DFT results

## SiO2 on the polar faces of 4H-SiC, C atom (bonded to 4 Si at 1.88 Å; 6.4 Å into the 4H-SiC from the interface at the Si face (0001) of 4H-SiC) in a stack
HSE results
remark: one small model of the interface
ground-state intrinsic atomic orbital (IAO) charge on the carbon atom: -1.06 e